First-principles data

| Compound | Space group | Case | Theory | Result |
|---|---|---|---|---|
| Zr3Ag2PdAl3 | P-62m | - | PBEsol | calculated density 6.955 g/cc; mean distance to the closest neighbouring atom 2.666 Å; lattice parameter along the a axis 6.737 Å; lattice constant c 4.111 Å; ⟨d_NN⟩ (Ag site, 9-fold coordination) 2.796 Å |
| W2VTa3C3 | #156 | - | r2SCAN | calculated density 14.30 g/cc; mean distance to the closest neighbouring atom 2.134 Å; lattice parameter along the a axis 3.064 Å; lattice constant c 14.25 Å; ⟨d_NN⟩ (V site, 3-fold coordination) 2.064 Å |
| Ti4AlBi | C2/m | - | r2SCAN | calculated density 6.594 g/cc; mean distance to the closest neighbouring atom 2.831 Å; mean separation ⟨d⟩ between bismuth and its 12 closest neighbors 2.993 Å |
| Zr2HfO | #65 | - | r2SCAN | calculated density 8.950 g/cc; mean distance to the closest neighbouring atom 2.277 Å; lattice parameter along the a axis 4.899 Å; lattice parameter b 8.971 Å; lattice constant c 3.183 Å; ⟨d_NN⟩ (Zr site, 2-fold coordination) 2.219 Å |
| Cu2ZnGeTeSe3 | #8 | - | r2SCAN | calculated density 5.666 g/cc; mean distance to the closest neighbouring atom 2.429 Å; lattice parameter along the a axis 8.084 Å; lattice parameter b 8.019 Å; lattice constant c 6.959 Å; lattice parameter β (conventional cell) 125.1 ° |
| cubic antiperovskite AuCa3N | - | -1.2% uniaxial strain parallel to [001] | r2SCAN | calculated density 4.990 g/cc; mean distance to the closest neighbouring atom 2.590 Å; distance from calcium to the closest atom in its first coordination shell 2.374 Å; maximum distance from Ca to its first-shell neighbors 2.409 Å; strain averaged over the two transverse directions 0.244 % |
| Ag3Cs3P2 | #166 | - | r2SCAN | calculated density 5.109 g/cc; mean distance to the closest neighbouring atom 2.928 Å; lattice parameter along the a axis 6.398 Å; lattice constant c 21.57 Å; ⟨d_NN⟩ (Ag site, 2-fold coordination) 2.446 Å |
| SnWHf | #139 | - | r2SCAN | calculated density 13.20 g/cc; mean distance to the closest neighbouring atom 2.891 Å; lattice parameter along the a axis 4.110 Å; lattice constant c 14.33 Å; ⟨d_NN⟩ (W site, 12-fold coordination) 2.927 Å |
| LiHfPtTl | F-43m | - | r2SCAN | calculated density 14.09 g/cc; mean distance to the closest neighbouring atom 2.818 Å; lattice parameter along the a axis 6.509 Å; ⟨d_NN⟩ (Tl site, 8-fold coordination) 2.818 Å |
| ordered PbBeS0.5Se1.5 | #156 | - | r2SCAN | calculated density 5.815 g/cc; mean distance to the closest neighbouring atom 2.444 Å; lattice parameter along the a axis 3.820 Å; lattice constant c 15.85 Å; ⟨d_NN⟩ (Pb site, 4-fold coordination) 2.907 Å |
| CuSc2Mg2 | #139 | -0.5% uniaxial strain parallel to [100] | r2SCAN | calculated density 3.248 g/cc; mean distance to the closest neighbouring atom 2.906 Å; distance from magnesium to the closest atom in its first coordination shell 3.086 Å; maximum distance from Mg to its first-shell neighbors 3.273 Å |
| AuZr3 | #123 | - | r2SCAN | calculated density 9.068 g/cc; mean distance to the closest neighbouring atom 3.033 Å; lattice parameter along the a axis 3.233 Å; lattice constant c 8.248 Å; ⟨d_NN⟩ (Zr site, 14-fold coordination) 3.291 Å |